DFT results

Compound	Symmetry	Case	Theory	Remark	Substitution energy [eV]
L12 TaRh₃	No. 221	Sb_Rh, sublattice concentration 1/24	optB88-vdW	doubtful: it includes the strain energy of another functional's geometry	1.12
VMnCoSi	No. 216	Ti_V, sublattice concentration 1/8	r²SCAN	doubtful	-0.46
Pt8In2P	Cmmm	Pb substituting for In, 1 in 6	r2SCAN+SOC	doubtful: it includes the strain energy of another functional's geometry	1.55
L21 TiCu₂Al	-	Ru_Ti, sublattice concentration 1/8	PET-OMat-S (machine-learned potential)	-	1.40
AuAgF₅	No. 15	Zn_Ag, sublattice concentration 1/4	SevenNet-0+D3(BJ) (machine-learned potential)	-	-3.23
YScPt	P31m	Ti substituting for Y, 1 in 9	HSE06	-	1.23
SrPdIn	No. 62	Cd_Pd, sublattice concentration 1/8	r²SCAN	-	0.87
Ta₂RuNiSn₂	No. 122	Co_Ru, sublattice concentration 1/4	WC	doubtful: it includes the strain energy of another functional's geometry	0.16
ordered Ge₀.₃₇₅Si₀.₆₂₅	No. 115	P_Si (next to 2 Ge and 2 Si), sublattice concentration 1/20	PET-OMat-S (machine-learned potential)	-	0.14
Nb₃Al₂C	No. 213	O_C, sublattice concentration 1/4	r²SCAN	-	-2.77
LiLuS2	R-3m	As substituting for S, 1 in 14	SevenNet-l3i5 (machine-learned potential)	-	2.73
ScCuGa₂	No. 123	Nb_Sc, sublattice concentration 1/8	HSE06	-	0.24